Simulation summary

[r2SCAN] monoclinic As4Hf3Ni3Pd (Pm): B0 = 145 GPa
[r2SCAN] orthorhombic Ag3Al4Zn (Pmn21): B0 = 96 GPa
[r2SCAN] orthorhombic Au4S3Tl2 (Pmmn): B0 = 28 GPa
[r2SCAN] tetragonal Ag2Au5Mn (I4/mmm): B0 = 133 GPa
[r2SCAN] tetragonal InSrY (P4/nmm): B0 = 32 GPa
[r2SCAN] tetragonal Ge2IrRhSr (P4/nmm): B0 = 128 GPa
[r2SCAN] cubic Co4Se8Sn (F-43m): B0 = 68 GPa
[r2SCAN] monoclinic CuSi2Y2 (C2/m): B0 = 98 GPa